Computed values

N_O in a-InGaZnO$_{4}$, O site, originally CN = 3 with r(O–In) = 2.05, 2.06, 2.12 Å / HSE06 (relaxed in HSE06) (remark: a learned potential made the glass; not checked against measurements, and a related check on crystals missed; one site in one model) / reaction energy for filling the oxygen vacancy with ½N$_{2}$ (charge state 0 → -1, Fermi level at the CBM, negative if favorable): 0.74 eV / reaction energy for filling the oxygen vacancy with ½N$_{2}$ (charge state +2 → -1, Fermi level at the CBM, negative if favorable): 0.82 eV